Crystal	Symmetry	System	Functional	Near-Fermi-level density of states (DOS, window half-width ≈ 0.4 eV) [states/eV per atom]
tetragonal ordered CdSn0.5Si0.5As2	I-42m, no. 121	point defect Ga_Cd, 1 in 8	HSE12s	0.126
rhombohedral LaYBiTe	R3m, no. 160	point defect Br_Te, 1 in 7	DFT-LDA	0.438